Simulation summary

According to optB88-vdW, HfIr2 (Fd-3m) has a theoretical band gap of 0.0 eV.

According to SCAN, CoCuAl2 (Fm-3m) (on the lattice of RhCuAl2) has a net magnetic moment of 0.3 μB/atom.

At the PBE+D3(BJ) level, Pt2TeSe3 (P2/m) (+1% biaxial strain in the (001) plane) shows an energy relative to the unstrained cell of 2.306 meV/atom and a mean in-plane stress, positive in tension of 1.780 GPa.

At the r2SCAN+D3(BJ) level, trigonal GeO8Si3 (P3) (at p = 6 GPa) shows a hole mass (harmonic mean over directions) of 1.800 m_e.

According to GGA-PBEsol, antifluorite K2O (uniaxial strain ∥ [111]: -0.8%) (remark: without LO-TO splitting) has a highest zone-center phonon frequency of 213 cm-1.

At the r²SCAN level, stannite-type CoCu2Se4Sn (-1.2% isotropic strain within the (110) plane) shows a net magnetic moment of 0.4 μB/atom.

According to GGA-PBE, monoclinic Ag2Al8PtRu (C2) has a density of 6.012 g/cm³, a mean distance to the nearest neighbour of 2.633 Å, a lattice constant a of 8.445 Å, a lattice constant b of 5.790 Å, a lattice constant c of 8.369 Å and a β of the conventional cell of 100.7 °.

In experiments on O2Ti (P42/mnm), the band gap is 3.01 eV (rutile). At the PBE+U level, rutile (O2Ti) shows a theoretical band gap of 2.1 eV.

At the HSE06@PBE level, rhombohedral B2InP3 (R3) (-1% isotropic strain within the (11-20) plane) shows a theoretical smallest direct gap of 1.443 eV.

At the GW (G0W0@PBE) level, rhombohedral Ga2InP3 (R3) (at p = 4.5 GPa) shows a theoretical smallest direct gap of 1.797 eV.

According to rSCAN, tetragonal AlTi (P4/nmm) (uniaxial strain ∥ [100]: -1%) has a density of states within about 0.2 eV of the Fermi level of 0.889 states/eV per atom, a mean Fermi velocity of 2.676 10⁵ m/s, an energy relative to the unstrained cell of 0.777 meV/atom and a uniaxial stress, positive in tension of -1.672 GPa.

According to r²SCAN, tetragonal Ge5Si (I-4m2) has a theoretical band gap of 0.7 eV.

At the GGA-PBE level, trigonal N3NbTi2 (P-3m1) (under biaxial strain of -1.5% in the (0001) plane, other dimensions fixed) shows a density of states within about 0.2 eV of the Fermi level of 0.441 states/eV per atom and a mean in-plane stress, positive in tension of -10.54 GPa.

According to GGA-PBEsol, tetragonal Ba3O9Ti2Zr (P4mm) (+1.5% isotropic strain within the (001) plane) has a lattice constant a of 4.114 Å, a lattice constant c of 11.99 Å, a density of 6.082 g/cm³, a mean distance to the nearest neighbour of 2.167 Å, a shortest distance from O to its first shell of neighbours of 1.922 Å and a longest distance from O to its first shell of neighbours of 2.120 Å.

According to GW (G0W0@PBEsol), orthorhombic HgMg3O4 (Cmmm) (-2.25% isotropic strain within the (100) plane) has a theoretical smallest direct gap of 2.382 eV.

According to PET-OMat-S (machine-learned potential), tetragonal CrO4W (P-421m) (-1.5% isotropic strain within the (110) plane) (remark: doubtful: it relaxed to a cell whose proportions differ from the given one's by over 8%) has a volume of 11 Å³/atom.